* Al(CH₃)₃ adsorbate on Mo(321): detailed balance with unit sticking on rev-vdW-DF2 (remark: this method missed its lab check on binding energies; some starts fell apart, so it may be short-lived) log₁₀ of the desorption rate coefficient in s⁻¹ at 200 °C -7.7, log₁₀ of the desorption rate coefficient in s⁻¹ at 300 °C -3.2, log₁₀ of the desorption rate coefficient in s⁻¹ at 400 °C -0.1
* SiH₂Br₂(ads) on Mo₃Si(110) with Si termination: detailed balance with unit sticking on RPBE//rev-vdW-DF2 (remark: the same calculation in rev-vdW-DF2 missed its lab check on binding energies; some starts fell apart, so it may be short-lived) log₁₀ of the desorption rate coefficient in s⁻¹ at 200 °C 8.7, log₁₀ of the desorption rate coefficient in s⁻¹ at 300 °C 10.2, log₁₀ of the desorption rate coefficient in s⁻¹ at 400 °C 11.2
* RuO₂ adsorbate on Ru(101̄1): detailed balance with unit sticking on RPBE//rev-vdW-DF2 (remark: the same calculation in rev-vdW-DF2 missed its lab check on binding energies) log₁₀ of the desorption rate coefficient in s⁻¹ at 200 °C -31.8, log₁₀ of the desorption rate coefficient in s⁻¹ at 300 °C -23.1, log₁₀ of the desorption rate coefficient in s⁻¹ at 400 °C -17.0
* HCl adsorbed on Si-terminated MnP-type RhSi(011) (axes b < a < c): detailed balance with unit sticking on optB88-vdW//rev-vdW-DF2 (remark: the same calculation in rev-vdW-DF2 missed its lab check on binding energies) log₁₀ of the desorption rate coefficient in s⁻¹ at 200 °C 10.4, log₁₀ of the desorption rate coefficient in s⁻¹ at 300 °C 11.0, log₁₀ of the desorption rate coefficient in s⁻¹ at 400 °C 11.4
* SiI₂/TiSi₂(021) adsorption system (C49 phase, Si outermost layer, axes ordered a < c < b): detailed balance with unit sticking on RPBE//rev-vdW-DF2 (remark: the same calculation in rev-vdW-DF2 missed its lab check on binding energies; an adsorbate has partly split; some starts fell apart, so it may be short-lived) log₁₀ of the desorption rate coefficient in s⁻¹ at 200 °C 4.2, log₁₀ of the desorption rate coefficient in s⁻¹ at 300 °C 6.5, log₁₀ of the desorption rate coefficient in s⁻¹ at 400 °C 8.0
* BH₂OC(CF₃)(CHC(CF₃)(O)) on Rh(111): detailed balance with unit sticking on rev-vdW-DF2 (remark: this method missed its lab check on binding energies; a bond is so stretched that an adsorbate may be little more than its pieces; some starts fell apart, so it may be short-lived) log₁₀ of the desorption rate coefficient in s⁻¹ at 200 °C -8.0, log₁₀ of the desorption rate coefficient in s⁻¹ at 300 °C -3.3, log₁₀ of the desorption rate coefficient in s⁻¹ at 400 °C -0.1
* SiH₃Cl(ads) on the mixed Ni–Si termination of NiSi(010) (unit cell edges b < a < c): detailed balance with unit sticking on rev-vdW-DF2 (remark: this method missed its lab check on binding energies; some starts fell apart, so it may be short-lived) log₁₀ of the desorption rate coefficient in s⁻¹ at 200 °C 6.7, log₁₀ of the desorption rate coefficient in s⁻¹ at 300 °C 8.4, log₁₀ of the desorption rate coefficient in s⁻¹ at 400 °C 9.6
* SiCl₄ surface species on an MoSi₂(112) slab (tetragonal, Si-terminated): detailed balance with unit sticking on optB88-vdW//rev-vdW-DF2 (remark: the same calculation in rev-vdW-DF2 missed its lab check on binding energies) log₁₀ of the desorption rate coefficient in s⁻¹ at 200 °C 10.8, log₁₀ of the desorption rate coefficient in s⁻¹ at 300 °C 11.6, log₁₀ of the desorption rate coefficient in s⁻¹ at 400 °C 12.1
* CpH adsorbed on Ni-terminated δ-Ni2Si(100) (axes b < a < c): detailed balance with unit sticking on optB88-vdW//rev-vdW-DF2 (remark: the same calculation in rev-vdW-DF2 missed its lab check on binding energies) log₁₀ of the desorption rate coefficient in s⁻¹ at 200 °C -3.3, log₁₀ of the desorption rate coefficient in s⁻¹ at 300 °C 0.3, log₁₀ of the desorption rate coefficient in s⁻¹ at 400 °C 2.9
* C2H4 adsorbed on Si-terminated CoSi2(111): detailed balance with unit sticking on r²SCAN+rVV10//rev-vdW-DF2 (remark: the same calculation in rev-vdW-DF2 missed its lab check on binding energies) log₁₀ of the desorption rate coefficient in s⁻¹ at 200 °C 5.9, log₁₀ of the desorption rate coefficient in s⁻¹ at 300 °C 7.8, log₁₀ of the desorption rate coefficient in s⁻¹ at 400 °C 9.1
* WCl₄ adsorbate on W(110): detailed balance with unit sticking on r²SCAN+rVV10//rev-vdW-DF2 (remark: the same calculation in rev-vdW-DF2 missed its lab check on binding energies) log₁₀ of the desorption rate coefficient in s⁻¹ at 200 °C -40.1, log₁₀ of the desorption rate coefficient in s⁻¹ at 300 °C -29.9, log₁₀ of the desorption rate coefficient in s⁻¹ at 400 °C -22.8
* CH₃CH(CH₃)CH(CH₃)CH₃ adsorbed on Ru/Si-terminated CsCl-type RuSi(110): detailed balance with unit sticking on optB88-vdW//rev-vdW-DF2 (remark: the same calculation in rev-vdW-DF2 missed its lab check on binding energies) log₁₀ of the desorption rate coefficient in s⁻¹ at 200 °C 9.3, log₁₀ of the desorption rate coefficient in s⁻¹ at 300 °C 10.5, log₁₀ of the desorption rate coefficient in s⁻¹ at 400 °C 11.3
* SiH₃OC(CH₃)(CHC(CH₃)(O)) on the Co/Si-terminated CoSi(100) surface: detailed balance with unit sticking on r²SCAN+rVV10//rev-vdW-DF2 (remark: the same calculation in rev-vdW-DF2 missed its lab check on binding energies; a lower, chelated state may have been missed; the slab's lower magnetic state isn't used) log₁₀ of the desorption rate coefficient in s⁻¹ at 200 °C -15.0, log₁₀ of the desorption rate coefficient in s⁻¹ at 300 °C -8.9, log₁₀ of the desorption rate coefficient in s⁻¹ at 400 °C -4.7
* HN(CH₃)₂(ads) on NbSi₂(101̄2) with Si termination: detailed balance with unit sticking on optB88-vdW//rev-vdW-DF2 (remark: the same calculation in rev-vdW-DF2 missed its lab check on binding energies) log₁₀ of the desorption rate coefficient in s⁻¹ at 200 °C 5.2, log₁₀ of the desorption rate coefficient in s⁻¹ at 300 °C 7.1, log₁₀ of the desorption rate coefficient in s⁻¹ at 400 °C 8.5
* Al(CH₃)₂F(ads) on RuAl(100) with Al termination: detailed balance with unit sticking on RPBE//rev-vdW-DF2 (remark: the same calculation in rev-vdW-DF2 missed its lab check on binding energies) log₁₀ of the desorption rate coefficient in s⁻¹ at 200 °C 7.6, log₁₀ of the desorption rate coefficient in s⁻¹ at 300 °C 9.5, log₁₀ of the desorption rate coefficient in s⁻¹ at 400 °C 10.8
* AlH(CH₃)Cl(ads) on Al₃Ta(110) with Al termination: detailed balance with unit sticking on r²SCAN+rVV10//rev-vdW-DF2 (remark: the same calculation in rev-vdW-DF2 missed its lab check on binding energies) log₁₀ of the desorption rate coefficient in s⁻¹ at 200 °C -5.2, log₁₀ of the desorption rate coefficient in s⁻¹ at 300 °C -1.2, log₁₀ of the desorption rate coefficient in s⁻¹ at 400 °C 1.5
* SiBr3CH3 adsorbed on Si-terminated TiSi(210) (axes b < c < a): detailed balance with unit sticking on r²SCAN+rVV10//rev-vdW-DF2 (remark: the same calculation in rev-vdW-DF2 missed its lab check on binding energies) log₁₀ of the desorption rate coefficient in s⁻¹ at 200 °C 9.1, log₁₀ of the desorption rate coefficient in s⁻¹ at 300 °C 10.3, log₁₀ of the desorption rate coefficient in s⁻¹ at 400 °C 11.2
* H2O adsorbed on Al-terminated γ-TiAl(110): detailed balance with unit sticking on r²SCAN+rVV10//rev-vdW-DF2 (remark: the same calculation in rev-vdW-DF2 missed its lab check on binding energies; the slab's lower magnetic state isn't used) log₁₀ of the desorption rate coefficient in s⁻¹ at 200 °C 8.4, log₁₀ of the desorption rate coefficient in s⁻¹ at 300 °C 9.4, log₁₀ of the desorption rate coefficient in s⁻¹ at 400 °C 10.1
* ScBr₃ on Al/Sc-terminated Al₃Sc(111): detailed balance with unit sticking on r²SCAN+rVV10//rev-vdW-DF2 (remark: the same calculation in rev-vdW-DF2 missed its lab check on binding energies) log₁₀ of the desorption rate coefficient in s⁻¹ at 200 °C -17.3, log₁₀ of the desorption rate coefficient in s⁻¹ at 300 °C -11.3, log₁₀ of the desorption rate coefficient in s⁻¹ at 400 °C -7.1
* CH₂NH on Si/Ti-terminated Ti₅Si₃(0001): detailed balance with unit sticking on optB88-vdW//rev-vdW-DF2 (remark: the same calculation in rev-vdW-DF2 missed its lab check on binding energies; the program warned about an electronic state) log₁₀ of the desorption rate coefficient in s⁻¹ at 200 °C -11.0, log₁₀ of the desorption rate coefficient in s⁻¹ at 300 °C -6.0, log₁₀ of the desorption rate coefficient in s⁻¹ at 400 °C -2.5
* CH3Br adsorbed on Al-terminated Al3Ti(110): detailed balance with unit sticking on optB88-vdW//rev-vdW-DF2 (remark: the same calculation in rev-vdW-DF2 missed its lab check on binding energies) log₁₀ of the desorption rate coefficient in s⁻¹ at 200 °C 10.9, log₁₀ of the desorption rate coefficient in s⁻¹ at 300 °C 11.4, log₁₀ of the desorption rate coefficient in s⁻¹ at 400 °C 11.8
* Pt(CH3)3Cp adsorbed on Si-terminated PtSi(011) (axes b < a < c): detailed balance with unit sticking on rev-vdW-DF2 (remark: this method missed its lab check on binding energies) log₁₀ of the desorption rate coefficient in s⁻¹ at 200 °C 9.7, log₁₀ of the desorption rate coefficient in s⁻¹ at 300 °C 11.0, log₁₀ of the desorption rate coefficient in s⁻¹ at 400 °C 11.9
* HCHO adsorbed on Al/Co-terminated CoAl(110): detailed balance with unit sticking on r²SCAN+rVV10//rev-vdW-DF2 (remark: the same calculation in rev-vdW-DF2 missed its lab check on binding energies; the slab's lower magnetic state isn't used) log₁₀ of the desorption rate coefficient in s⁻¹ at 200 °C -4.4, log₁₀ of the desorption rate coefficient in s⁻¹ at 300 °C -0.6, log₁₀ of the desorption rate coefficient in s⁻¹ at 400 °C 2.1
* HN(CH₃)₂ on Al/Ir-terminated IrAl(110): detailed balance with unit sticking on rev-vdW-DF2 (remark: this method missed its lab check on binding energies) log₁₀ of the desorption rate coefficient in s⁻¹ at 200 °C 5.1, log₁₀ of the desorption rate coefficient in s⁻¹ at 300 °C 7.1, log₁₀ of the desorption rate coefficient in s⁻¹ at 400 °C 8.5
* Al(CH3CH(CH2)CH3)2(CH2CHCH2) adsorbed on Al/Rh-terminated RhAl(110): detailed balance with unit sticking on r²SCAN+rVV10//rev-vdW-DF2 (remark: the same calculation in rev-vdW-DF2 missed its lab check on binding energies; a bond is so stretched that an adsorbate may be little more than its pieces) log₁₀ of the desorption rate coefficient in s⁻¹ at 200 °C -11.9, log₁₀ of the desorption rate coefficient in s⁻¹ at 300 °C -6.5, log₁₀ of the desorption rate coefficient in s⁻¹ at 400 °C -2.8
* adsorbed HfCl₃ on the silicon-terminated (210) surface of HfSi (indexed with b < c < a): detailed balance with unit sticking on RPBE//rev-vdW-DF2 (remark: the same calculation in rev-vdW-DF2 missed its lab check on binding energies) log₁₀ of the desorption rate coefficient in s⁻¹ at 200 °C -9.4, log₁₀ of the desorption rate coefficient in s⁻¹ at 300 °C -4.7, log₁₀ of the desorption rate coefficient in s⁻¹ at 400 °C -1.5
* cyclo[CH(CH2CH3)CH2CH2CH2CH2] adsorbed on Al/Ni-terminated NiAl(110): detailed balance with unit sticking on rev-vdW-DF2 (remark: this method missed its lab check on binding energies) log₁₀ of the desorption rate coefficient in s⁻¹ at 200 °C 11.1, log₁₀ of the desorption rate coefficient in s⁻¹ at 300 °C 12.0, log₁₀ of the desorption rate coefficient in s⁻¹ at 400 °C 12.6
* HCHO adsorbate on Ir(211): detailed balance with unit sticking on optB88-vdW//rev-vdW-DF2 (remark: the same calculation in rev-vdW-DF2 missed its lab check on binding energies) log₁₀ of the desorption rate coefficient in s⁻¹ at 200 °C -0.9, log₁₀ of the desorption rate coefficient in s⁻¹ at 300 °C 2.1, log₁₀ of the desorption rate coefficient in s⁻¹ at 400 °C 4.3
* O₂ on the silicon-terminated IrSi(011) surface, Miller index referred to axes b < a < c: detailed balance with unit sticking on RPBE//rev-vdW-DF2 (remark: the same calculation in rev-vdW-DF2 missed its lab check on binding energies; some starts fell apart, so it may be short-lived) log₁₀ of the desorption rate coefficient in s⁻¹ at 200 °C -0.7, log₁₀ of the desorption rate coefficient in s⁻¹ at 300 °C 2.2, log₁₀ of the desorption rate coefficient in s⁻¹ at 400 °C 4.3
* Pt(MeCp)(CH3)3 adsorbed on Pt(111): detailed balance with unit sticking on optB88-vdW//rev-vdW-DF2 (remark: the same calculation in rev-vdW-DF2 missed its lab check on binding energies) log₁₀ of the desorption rate coefficient in s⁻¹ at 200 °C 3.1, log₁₀ of the desorption rate coefficient in s⁻¹ at 300 °C 5.8, log₁₀ of the desorption rate coefficient in s⁻¹ at 400 °C 7.6
* SiCl₃N(CH₃)₂(ads) on TaSi₂(101̄2) with Si termination: detailed balance with unit sticking on r²SCAN+rVV10//rev-vdW-DF2 (remark: the same calculation in rev-vdW-DF2 missed its lab check on binding energies) log₁₀ of the desorption rate coefficient in s⁻¹ at 200 °C 10.5, log₁₀ of the desorption rate coefficient in s⁻¹ at 300 °C 11.7, log₁₀ of the desorption rate coefficient in s⁻¹ at 400 °C 12.5
* N2 adsorbed on Si-terminated ZrSi2(021) (axes c < a < b): detailed balance with unit sticking on optB88-vdW//rev-vdW-DF2 (remark: the same calculation in rev-vdW-DF2 missed its lab check on binding energies) log₁₀ of the desorption rate coefficient in s⁻¹ at 200 °C 11.7, log₁₀ of the desorption rate coefficient in s⁻¹ at 300 °C 12.3, log₁₀ of the desorption rate coefficient in s⁻¹ at 400 °C 12.6